Simulation summary

Crystal	Symmetry	Case	Method	⁵⁷Fe Mössbauer isomer shift δ [mm/s]
orthorhombic Fe3Al2Si4 (iron aluminum silicide)	Cmcm	element: Fe	r2SCAN, calibrated	0.09